First-principles data

Ni2PdTa in No. 123
functional: GGA-PBEsol
E_f: -0.24 eV/atom